PBE0-D3(BJ) on r2SCAN+rVV10 geometries gives the reaction Si-O + NH3 → Si-NH2 + H-O of one molecule with one Si-O bond in amorphous Y2Si2O7 (lowest found in a search over such bonds) (remark: the same calculation in r2SCAN+rVV10 missed its lab check on reaction energies; a learned potential made the glass; the search is unsure in glasses with a metal) a net reaction energy E_rxn (reference: molecule in vacuum and empty glass matrix, negative values favorable) of -0.08 eV.
rev-vdW-DF2 gives the reaction HF* + O* → OH* + F* on Al/Cu-terminated θ-CuAl2(101) (remark: not checked against measurements) an energy change of the surface reaction, each species adsorbed on its own of -0.82 eV.
optB88-vdW//rev-vdW-DF2 gives the reaction HCOOH* → HCO* + OH* on Ru(0001) precovered with 1.3 hfac per nm² (1.59 nm² cell, hfac: hexafluoroacetylacetonate) (remark: not checked against measurements; an adsorbed state may be short-lived) an energy change of the surface reaction, each species adsorbed on its own of -0.30 eV.
r2SCAN+rVV10//rev-vdW-DF2 gives the HfN(100) surface reaction H2O(ad) + O(ad) → 2 OH(ad) (Hf/N termination) (remark: not checked against measurements) an energy change of the surface reaction, each species adsorbed on its own of -1.63 eV.
optB88-vdW//rev-vdW-DF2 predicts that RuF5* + H* → RuF4* + HF* on RuAl(110) (Al/Ru termination) (remark: this method puts whole depositions too far uphill) has an energy change of the surface reaction, each species adsorbed on its own of 0.23 eV.
optB88-vdW//rev-vdW-DF2 predicts that Zn(C2H5)2* + WCl5* → Zn(C2H5)2Cl* + WCl4* on W(110) (remark: this method puts whole depositions too far uphill; a bond is so stretched that an adsorbate may be little more than its pieces) has an energy change of the surface reaction, each species adsorbed on its own of 0.72 eV.
optB88-vdW//rev-vdW-DF2 predicts that Si3H8* → SiH3SiHSiH3* + H* on Co/Si-terminated CoSi(100) with 1.9 (EtCp) per nm² already adsorbed (slab cell with a surface area of 1.56 nm²) (remark: not checked against measurements; it may split as it lands) has an energy change of the surface reaction, each species adsorbed on its own of -0.34 eV.
r2SCAN on r2SCAN+rVV10 geometries predicts that the reaction Si-Si + CH3OH → Si-OCH3 + H-Si of one molecule with one Si-Si bond in hydrogenated amorphous Si network (H12Si108) in which 10% of the atoms are H (one Si–Si bond (2.47 Å) chosen for a low-lying TS, with 4 Si around the attacked atom and 4 Si around the leaving atom, whose other bonds lie at 102°, 104° and 135° to it) (remark: the same calculation in r2SCAN+rVV10 missed its lab check on reaction energies; a learned potential made the glass; some cells of the glass have a lower form) has a net reaction energy E_rxn (reference: molecule in vacuum and empty glass matrix, negative values favorable) of 0.10 eV.
RPBE//r2SCAN+rVV10 predicts that the reaction F* + H* → HF(g) (recombinative desorption) at the two atoms of one dimer (Si-F and Si-H) on silicon (001)-2x1 passivated with chlorine except at the sites involved (A_cell = 2.36 nm²) (remark: not checked against measurements) has an energy of the separated products relative to the initial state of 2.66 eV, a ΔE_rxn to the adsorbed products, prior to product desorption of 2.50 eV and an energy required to desorb the gaseous product of 0.17 eV.
r2SCAN+rVV10 gives the reaction O-H* + (O)2Ti(NMe2)2* → (O)3Ti(NMe2)* + HNMe2 (later ligand exchange; following O-H* + Ti(NMe2)4 → O-Ti(NMe2)3* + HNMe2 and then O-H* + O-Ti(NMe2)3* → (O)2Ti(NMe2)2* + HNMe2; the grafted Ti is bonded to two O of the surface) on hydroxylated (001) surface of anatase TiO2, bearing 4.7 terminal OH groups per square nanometre (in-plane supercell area 1.28 nm²) (remark: not checked against measurements; other bonds change too; the proton has already passed before the step; the starting fragment isn't quite the equation's) an overall reaction energy, products separated of 0.62 eV, a reaction energy with products still adsorbed of -0.88 eV and a ΔE_des of the gaseous product of 1.50 eV.
HSE06-D3(BJ)//r2SCAN+rVV10 gives the etch step (*P)2(*PBr)GaBr → the surface without it + GaBr(g) (GaBr leaving; once the site has reacted with 1 Br2) on clean GaP(110) surface (1.25 nm² slab cell) (remark: not checked against measurements; it's only for a move to another site) a ΔE_rxn (to adsorbed products) of 1.95 eV.
optB88-vdW//rev-vdW-DF2 predicts that the splitting of adsorbed CN into adsorbed carbon and nitrogen atoms on the (111) surface of iridium already carrying 5.8 nitrogen atoms per square nanometer (slab cell with a surface area of 1.03 nm²) (remark: not checked against measurements) has an energy change of the surface reaction, each species adsorbed on its own of 1.36 eV.
r2SCAN+rVV10 predicts that the ligand transfer F* + SiI4 → I* + SiFI3, which hands I to a top La atom (originally bonded to 9 F) on LaF3(0001) (1.33 nm² slab cell) (remark: not checked against measurements; other bonds change too) has a reaction energy ΔE = E(separated products) − E(separated reactants) of -0.72 eV, a ΔE from separated reactants to adsorbed products, prior to desorption of -1.57 eV and an energy change on desorption of the gaseous product of 0.85 eV.
rev-vdW-DF2//r2SCAN+rVV10 gives the reaction O-H* + O-SiH3* → (O)2SiH2* + H2 (later ligand exchange; following O-H* + SiH3(NiPr2) → O-SiH3* + HNiPr2; the grafted Si is bonded to one O of the surface) on (001) surface of monoclinic HfO2, hydroxylated with 7.6 bridging OH per nm² (A_cell = 1.06 nm²) (remark: not checked against measurements; may be largely strain) an energy of the separated products relative to the initial state of 0.09 eV, a ΔE_rxn to the adsorbed products, prior to product desorption of 0.12 eV and an energy required to desorb the gaseous product of -0.03 eV.
rev-vdW-DF2//r2SCAN+rVV10 gives the etch step (*Ge)(*GeF)GeF2 + Cl2(g) → (*Ge)GeClF2 + *GeClF (Cl2 breaking the Ge-Ge chain bond; once the site has reacted with 1 F2) on Ge(110) with one F on each top Ge atom (1.36 nm² slab cell) (remark: not checked against measurements) a ΔE_rxn (separated reactants → product) of -2.36 eV.
r2SCAN+rVV10//rev-vdW-DF2 gives the reaction CH3I* → CH3* + I* on Mo/Si-terminated tetragonal MoSi2(110) (remark: not checked against measurements) an energy change of the surface reaction, each species adsorbed on its own of -1.03 eV.